## C$_{4}$H$_{20}$Cl$_{6}$Ir$_{2}$O$_{6}$ (P-1), +1.6% biaxial strain in the (001) plane
HSE06+D3(BJ) results
calculated min. direct gap: 3.796 eV